First-principles data

We ran r2SCAN ΔSCF on r2SCAN+rVV10 geometries on a Cl atom (in Cl4Mo; bonded to Mo; Cl-Mo 2.31 Å) of the adsorbed product of the step MoCl5 → MoCl4* + Cl* on bare Au(111) surface (coverage 0.86 per nm²) (remark: not checked against measurements; the real surface's full reconstruction is left out; the product may have lower forms) and found that its BE(Cl 2p3/2) + Φ(adsorbate-free surface) − BE(Cl 2p3/2, Cl bonded to H in HCl gas) is -4.43 eV, its Cl 2p3/2 BE shift, initial-state part (adsorbate-free surface WF added, reference: Cl bonded to H in gas-phase HCl) is -0.13 eV and its electronic relaxation part of the work-function-corrected chlorine 2p3/2 XPS shift vs. Cl attached to H in HCl vapour (Φ of the adsorbate-free surface added) is -4.30 eV. We ran PBEsol ΔSCF on r2SCAN+rVV10 geometries on a Cl atom (in Cl3Hf; bonded to Hf, and to Ga of the surface; one of 2 alike) of reacted HfCl4 (split into Cl3Hf (on Ga and O) and Cl (on Ga)) on bare (010) face of beta-Ga2O3 (coverage 0.73 per nm²) (remark: not checked against measurements; the surface is metastable, as it has a lower form; other products may be lower) and found that its Cl 2p3/2 BE shift (reference: Cl attached to Hf in HfCl4 vapor) is -1.43 eV. When a Cl atom (in Cl2P; bonded to P; one of 2 alike) of reacted PCl3 (split into Cl2P (on Ge) and Cl (on Ge)) on unpassivated germanium (100) in the p(2×2) tilted-dimer structure (coverage 0.78 per nm²) is calculated with HSE06 ΔSCF on r2SCAN+rVV10 geometries (remark: not checked against measurements; other products may be lower; less sure, as electrons probably drifted into a level that the hole pulls down), the Cl 2p3/2 BE shift (reference: Cl attached to P in PCl3 vapor) is -2.23 eV. We ran r2SCAN ΔSCF on r2SCAN+rVV10 geometries on a Cl atom (in Cl3Ti; bonded to Ti, and to Ti of the surface) of the adsorbed product of the step O-H* + TiCl4 → O-TiCl3* + HCl on hydroxyl-covered anatase TiO2(001) with a terminal OH density of 4.7 × 10¹⁴ cm⁻² (coverage 0.78 per nm²) (remark: not checked against measurements; the real surface's full reconstruction is left out; the product may have lower forms) and found that its Cl 2p3/2 BE shift (reference: Cl attached to Ti in TiCl4 vapor) is -2.05 eV and its initial-state term of ΔEB(Cl 2p3/2) relative to Cl attached to Ti in TiCl4 gas is -0.73 eV. We ran HSE06 ΔSCF on r2SCAN+rVV10 geometries on a Cl atom (bonded to Hf; one of 2 alike) of intact adsorbed HfCl4 on α-Al2O3(0001) after hydroxylation, with 5.1 OH/nm² in terminal and 5.1 OH/nm² in bridging positions (coverage 0.73 per nm²) (remark: not checked against measurements; a bond of the surface opens) and found that its Cl 2p3/2 BE shift (reference: Cl attached to Hf in HfCl4 vapor) is -1.54 eV. We ran r2SCAN ΔSCF on r2SCAN+rVV10 geometries on a Cl atom (in Cl3H5HfN3Ti; bonded to Ti; accepting 2 H bonds from N) of the adsorbed product of the step Hf-N-H* + TiCl4 → Hf-N-TiCl3* + HCl (earlier: HfCl4 binds at N-H and loses Cl as HCl, then NH3 replaces the grafted group's Cl with NH2, releasing HCl (three times)) on β-Si3N4(0001) surface with 6.0 NH2 and 6.0 NH groups per nm² (coverage 0.67 per nm²) (remark: not checked against measurements; the product may have lower forms) and found that its Cl 2p3/2 BE shift (reference: Cl attached to Ti in TiCl4 vapor) is -4.76 eV, its initial-state term of ΔEB(Cl 2p3/2) relative to Cl attached to Ti in TiCl4 gas is -3.80 eV and its final-state relaxation contribution to the Cl 2p3/2 chemical shift from chlorine bonded to titanium in the free TiCl4 molecule is -0.96 eV. We ran RPBE ΔSCF on r2SCAN+rVV10 geometries on a Cl atom (bonded to Ta, and to 2 Rh of the surface; one of 2 alike) of intact adsorbed TaCl5 on bare Rh(111) surface (coverage 1.01 per nm²) (remark: not checked against measurements) and found that its ΔEB(Cl 2p3/2) + Φ(adsorbate-free surface), relative to the average over 5 Cl bonded to Ta in gaseous TaCl5 is -2.13 eV. When a Cl atom (in Cl4Nb; bonded to Nb) of reacted NbCl5 (split into Cl4Nb (on Ir and O) and Cl (on Ir)) on 0.25 ML O(fcc)/Ir(111)-(2×2) (coverage 0.98 per nm²) is calculated with r2SCAN ΔSCF on r2SCAN+rVV10 geometries (remark: not checked against measurements; other products may be lower), the ΔEB(Cl 2p3/2) + Φ(adsorbate-free surface), relative to the average over 5 Cl bonded to Nb in gaseous NbCl5 is -2.60 eV, the initial-state part of the Cl 2p3/2 shift (relative to Cl bonded to Nb in gaseous NbCl5, a mean over 5 such atoms, after adding the adsorbate-free surface's work function) is -0.72 eV and the final-state (screening) part of the Cl 2p3/2 shift (relative to Cl bonded to Nb in gaseous NbCl5, a mean over 5 such atoms, after adding the adsorbate-free surface's work function) is -1.88 eV.